Calculated properties

Eu2GeN2O2 (space group P-3m1)
functional: DFT (PBEsol)
net magnetic moment: 1.7 μB/atom

Mn₂PbMgTe₄ (space group R3m, no. 160)
functional: HSE12s
remark: not the ground state
net magnetic moment: 1.2 μB/atom

cubic perovskite NiTlF₃, under biaxial strain of +2% in the (110) plane
functional: r²SCAN+rVV10
net magnetic moment: 0.0 μB/atom
measured: unstrained NiTlF3 (6H, P63/mmc): saturation moment per atom 0.084 μB (77 K)

Fe5Pt3 (space group I-4m2)
functional: r2SCAN meta-GGA
net magnetic moment: 2.0 μB/atom

CsTmTe₂ (space group R3̄m, no. 166)
functional: DFT-LDA
net magnetic moment: 0.4 μB/atom

Cu₆Co (space group R3̄, no. 148)
functional: HISS
net magnetic moment: 0.3 μB/atom

Co3Ge (space group Cmcm), spins alternating (001) planes
functional: SOGGA11
net magnetic moment: 0.0 μB/atom

Cu₇Co₂ (space group P3̄1m, no. 162)
functional: PBEsol+SOC
net magnetic moment: 0.3 μB/atom